r2SCAN+rVV10 gives a CsPt2AuS4(001) slab (Cmmm, #65) an ionisation energy of 4.3 eV.
r²SCAN predicts that a SrBeO2(100) slab (I-42d, #122) has an ionisation energy of 4.0 eV.
r2SCAN+rVV10 gives a CsSiHS(001) slab (P21/m, #11) an ionisation energy of 3.4 eV.
r²SCAN predicts that a double perovskite Ba2MgWO6(110) slab has an ionisation energy of 5.7 eV.
r²SCAN gives a chalcopyrite BeCN2(110) slab an ionisation energy of 6.4 eV.
r2SCAN+rVV10 gives the (100) surface of ZrTeO4 (P21/c) an ionisation energy of 6.2 eV.
r2SCAN+rVV10 gives the (101) surface of demicheleite-(Br) (BiSBr) (Pnma) an ionisation energy of 6.5 eV.
r2SCAN+rVV10 gives a BeNH(001) slab (P4/nmm, #129) an ionisation energy of 4.2 eV.
r2SCAN+rVV10 gives the (100) surface of Ca3PN (Pnma) an ionisation energy of 2.2 eV.
r2SCAN+rVV10 gives a delafossite CuTaN2(01-12) slab an ionisation energy of 5.0 eV.
r2SCAN+rVV10 gives the (100) surface of MgH2F4 (P21/c) an ionisation energy of 10.4 eV.
r²SCAN gives a CaCuAs(10-12) slab (P63/mmc, #194) an ionisation energy of 3.4 eV.
optB86b-vdW gives the (100) surface of PbOF (C2/c) an ionisation energy of 5.8 eV.
r2SCAN+rVV10 gives the (101) surface of Ba(OH)2 (C2) an ionisation energy of 4.9 eV.
r2SCAN+rVV10 predicts that a KSi3P3(001) slab (P2/m, #10) has an ionisation energy of 4.2 eV.
r2SCAN+rVV10 gives the (100) surface of TlPb2Cl7 (C2/m) an ionisation energy of 8.0 eV.
vdW-DF-cx gives the (20-1) surface of SrSeCl (C2/m) an ionisation energy of 4.7 eV.
r2SCAN+rVV10 predicts that the (01-12) surface of PbCdBr3 (R-3) has an ionisation energy of 5.7 eV.
r2SCAN+rVV10 gives a PbSi2O5(010) slab (Pmn21, #31) an ionisation energy of 6.3 eV.
r2SCAN+rVV10 gives the (103) surface of TlCl3 (Pnnm) an ionisation energy of 8.3 eV.
r²SCAN gives a La3CuTiS7(10-10) slab (P63, #173) an ionisation energy of 5.7 eV.
r²SCAN gives the (100) surface of TaSbO5 (P-1) an ionisation energy of 6.9 eV.
r2SCAN+rVV10 gives a HgSnCl6(0001) slab (R-3, #148) an ionisation energy of 8.0 eV.
r2SCAN+rVV10 predicts that a ThAl4C4(130) slab (I4/m, #87) has an ionisation energy of 4.3 eV.